Simulation summary

When Li2TaSbO6 (space group R3) is calculated with PBEsol, the volume is 10.4 Å³ per atom. We ran PBEsol on ZnSiN2 (space group R3m) (biaxially strained by +1% in the (0001) plane) and found that its calculated smallest direct gap is 0.522 eV. When ZrNbTa2Si4 (space group Pmmm) (at a pressure of 3 GPa) is calculated with WC, the density of states within about 0.2 eV of the Fermi level is 0.455 states/eV per atom. We ran MEAM (force field) on PtCu (space group P4/mmm) (at 3 GPa) (remark: without LO-TO splitting) and found that its highest zone-center phonon is 196 cm⁻¹.